Computed values

When calcium stannate (CaSnO3) [P4/mbm] is calculated with r2SCAN+D3(BJ), the median energy of the optical transitions is 9.134 eV.